DFT results

compound  case  functional  remark  calculated mean energy of the third-lowest minority-spin Be p level in the gap (above the valence band edge) [eV]  calculated bottom of the third-lowest minority-spin Be p level in the gap (above the valence band edge) [eV]  calculated top of the third-lowest minority-spin Be p level in the gap (above the valence band edge) [eV]  filling of the third-lowest minority-spin Be p level in the gap [%]  share on Be of the third-lowest minority-spin Be p level in the gap [%]
3C-SiC (space group F-43m) doped with 1.5×10²¹ cm⁻³ Be occupying 3.12% of the C sites  periodic array of neutral dopants, at the undoped r2SCAN lattice, site symmetry -42m, no spin-orbit coupling  HSE06 on r2SCAN geometries  not checked against measurements; another form is close in energy, and other methods may prefer it; the valence band edge is ill-defined  2.19  2.19  2.19  0.0  26